Simulation summary

PBEsol (partly with r²SCAN force constants) + T-matrix gives a substitutional Rh impurity at the Si site in 4H-silicon carbide (4H polytype, +1 charge state at the silicon h site) (remark: not checked against measurements; the defect's scattering is probably a little low; a weak resonance can come from the cell's size; from a small supercell, whose images affect the defect strongly) a phonon frequency at the scattering resonance of 4.2 THz.
r²SCAN + T-matrix gives an interstitial B atom in indium phosphide (q = +1) (remark: not checked against measurements; the defect's scattering is probably a little low; a weak resonance can come from the cell's size) a phonon frequency at the scattering resonance of 1.4 THz.
r²SCAN + T-matrix predicts that an interstitial Fe atom in silicon (net charge: +1, number of unpaired electrons: 3) (remark: not checked against measurements; leaves out scattering by the defect's spin or reorientation; rough, as its electronic state depends on the k-points) has a phonon frequency at the scattering resonance of 2.6 THz.
PBEsol (partly with r²SCAN force constants) + T-matrix predicts that an interstitial O atom in aluminum antimonide (q = -2) (remark: not checked against measurements; the defect's scattering is probably a little low; a weak resonance can come from the cell's size) has a phonon frequency at the scattering resonance of 2.8 THz.
PBEsol (partly with r²SCAN force constants) + T-matrix gives interstitial Mg in BN in F-43m (charge +2) (remark: not checked against measurements; the defect's scattering is probably a little low; a weak resonance can come from the cell's size; from a small supercell, whose images affect the defect strongly) a phonon frequency at the scattering resonance of 8.5 THz.
r²SCAN + T-matrix gives an interstitial Ti atom in diamond (carbon) (charge state q = 0) (remark: not checked against measurements) a phonon frequency at the scattering resonance of 9.8 THz.
HSE06 (partly with r²SCAN force constants) + T-matrix predicts that a substitutional Er impurity at the Zn site in indium gallium zinc oxide in R3m, rhombohedral (ordered host, defect in charge state +1) (remark: not checked against measurements; the defect's scattering is probably a little low; a weak resonance can come from the cell's size; the real, disordered material conducts heat much less well) has a phonon frequency at the scattering resonance of 2.2 THz.
PBEsol (partly with r²SCAN force constants) + T-matrix predicts that the In vacancy in indium arsenide (q = -3) (remark: not checked against measurements; the defect's scattering is probably a little low; a weak resonance can come from the cell's size; from a small supercell, whose images affect the defect strongly; the host's gap nearly or wholly closes in this functional; a lower structure may have been missed; this charge state may not be the stable one) has a phonon frequency at the scattering resonance of 2.2 THz.
HSE06 (partly with r²SCAN force constants) + T-matrix gives Sn on Mg's site in MgO in Fm-3m (neutral) (remark: not checked against measurements) a phonon frequency at the scattering resonance of 3.7 THz.
r²SCAN + T-matrix predicts that interstitial P in zinc-blende GaAs in F-43m (charge +1) (remark: not checked against measurements; the defect's scattering is probably a little low; a weak resonance can come from the cell's size) has a phonon frequency at the scattering resonance of 1.2 THz.
r²SCAN + T-matrix gives a substitutional Hf impurity at the Ge site in zinc blende Ge0.5Si0.5 in F-43m, cubic (ordered host, charge-neutral defect with hafnium relaxed off-center) (remark: not checked against measurements; the real, disordered material conducts heat much less well) a phonon frequency at the scattering resonance of 1.3 THz.
PBEsol (partly with r²SCAN force constants) + T-matrix predicts that an interstitial As atom in germanium (q = -1) (remark: not checked against measurements; from a small supercell, whose images affect the defect strongly; the host's gap nearly or wholly closes in this functional) has a phonon frequency at the scattering resonance of 1.3 THz.
HSE06 (partly with r²SCAN force constants) + T-matrix predicts that a substitutional B impurity at the N site in aluminum nitride (q = -2) (remark: not checked against measurements; the defect's scattering is probably a little low; a weak resonance can come from the cell's size; the change in the bonds probably reaches beyond the atoms calculated) has a phonon frequency at the scattering resonance of 4.0 THz.
PBEsol (partly with r²SCAN force constants) + T-matrix gives a substitutional Hf impurity at the Si site in β-silicon nitride (charge state q = 0) (remark: not checked against measurements; this method makes the pure crystal's conductivity far too high) a phonon frequency at the scattering resonance of 2.5 THz.
PBEsol (partly with r²SCAN force constants) + T-matrix predicts that an interstitial Zn atom in gallium phosphide (q = +2) (remark: not checked against measurements; the defect's scattering is probably a little low; a weak resonance can come from the cell's size) has a phonon frequency at the scattering resonance of 2.1 THz.
PBEsol (partly with r²SCAN force constants) + T-matrix gives a substitutional La impurity at the Al site in aluminum arsenide (charge state q = 0) (remark: not checked against measurements; from a small supercell, whose images affect the defect strongly) a phonon frequency at the scattering resonance of 0.87 THz.
PBEsol (partly with r²SCAN force constants) + T-matrix gives a substitutional Zr impurity at the Sn site in rutile tin dioxide in P42/mnm, tetragonal (charge state q = 0) (remark: not checked against measurements) a phonon frequency at the scattering resonance of 2.5 THz.
r²SCAN + T-matrix gives an interstitial H atom in zinc blende boron phosphide (q = +1) (remark: not checked against measurements; rough, as an atom is too loosely held to be harmonic; its structure depends on the supercell's size) a phonon frequency at the scattering resonance of 3.5 THz.
HSE06 (partly with r²SCAN force constants) + T-matrix gives a substitutional Cu impurity at the B site in c-boron arsenide (q = -2) (remark: not checked against measurements) a phonon frequency at the scattering resonance of 3.4 THz.
HSE06 (partly with r²SCAN force constants) + T-matrix predicts that a substitutional Gd impurity at the Ga site in gallium nitride (charge state q = 0) (remark: not checked against measurements; from a small supercell, whose images affect the defect strongly) has a phonon frequency at the scattering resonance of 2.6 THz.
r²SCAN + T-matrix gives a substitutional S impurity at the O site in α-beryllium oxide (charge state q = 0) (remark: not checked against measurements) a phonon frequency at the scattering resonance of 8.1 THz.